Calculated properties

- HfAgSi2 (space group P4/nmm, #129): PBEsol electronic DOS in a window of about ±0.2 eV centered on the Fermi energy 0.385 states/eV per atom, Hill shear modulus 76.82 GPa, VRH-averaged elastic modulus E 193.9 GPa, c11 226.7 GPa, c12 122.4 GPa, c13 88.76 GPa
- Ru4Rh3Co (space group Pm): r²SCAN (remark: doubtful: it includes the strain energy of another functional's geometry) formation energy 0.06 eV/atom
- plutonium(III) oxysulfide (Pu2O2S) (space group P-3m1, #164): LDA largest atomic spin magnetic moment 4.552 μ_B
- Rb2CuAgHfTe4 (space group C222, #21), at 3 GPa: HSE06 calculated minimum direct band gap 2.276 eV
- OF2 (space group I41/amd), at 0.5 GPa: HSE06+D3(BJ) calculated band gap E_g 5.57 eV
- arsenic sulfoiodide (AsSI) (space group P-1, #2): vdW-DF calculated band gap E_g 1.37 eV
- In3Y3RhCuZn (space group P-62c, #190): PBEsol formation energy -0.59 eV/atom
- CaYLi2Pb2 (space group P-3m1, #164), using the CaYLi2Sn2 cell parameters: HSE12s calculated band gap E_g 0.00 eV
- Ni5Si2 (space group C2/c, #15): MACE-MPA-0 (machine-learned potential) Hill shear modulus 32.06 GPa, VRH-averaged elastic modulus E 91.00 GPa, ν_H 0.419, speed of sound (longitudinal, polycrystalline) 5.554 km/s, polycrystalline shear wave velocity 2.072 km/s, elastic Debye temperature θ_D 313.8 K
- calcium ferrite-type CaAl2O4 (space group Pnma), -3% biaxial strain in the (001) plane: PBEsol ΔE vs. the undeformed cell 22.69 meV atom⁻¹, average in-plane stress (σ_xx + σ_yy)/2 (tensile > 0) -13.42 GPa
- HfZrSi2C4 (space group P3m1, #156): PET-OMat-S (machine-learned potential) formation energy -0.09 eV/atom
- Pt2Al (space group Pmma, #51), -3% (100) biaxial strain: PBEsol electronic DOS in a window of about ±0.4 eV centered on the Fermi energy 0.245 states/eV per atom, ΔE vs. the undeformed cell 33.85 meV atom⁻¹, average in-plane stress (σ_xx + σ_yy)/2 (tensile > 0) -12.55 GPa